Computed values

Crystal	Symmetry	Functional	Magnetic moment per atom [μB/atom]
scheelite scandium vanadate	-	r2SCAN meta-GGA	0.00
Ba4IrO6(O2)	P3121	r2SCAN meta-GGA	0.00
Sc2WO5	Pnnm	r2SCAN meta-GGA	0.00
Te2SeO9	P-3c1	r²SCAN+rVV10	0.00
Ge2MoS7	C2/m	r²SCAN+rVV10	0.00
MnRuO3(SO4)	P-3	r²SCAN+U+rVV10	0.20
Ta2Cr3Pd7	P-3m1	r2SCAN meta-GGA	0.00
Hf6Zr2C	Fm-3m	r2SCAN meta-GGA	0.00
Ti7Mn8ZnH2	Cmmm	r2SCAN meta-GGA	0.75
FePdAl2	P4/mmm	r2SCAN meta-GGA	0.00
MgIn2Ga	P63/mmc	r2SCAN meta-GGA	0.00
Mg2NiP2	I4/mmm	r²SCAN+rVV10	0.00
ScInO3	R-3	r2SCAN meta-GGA	0.00
SrS	P63/mmc	r2SCAN meta-GGA	0.00
TaTcO4	I41md	r2SCAN meta-GGA	0.00
GeTeSe4	C2/m	r²SCAN+rVV10	0.00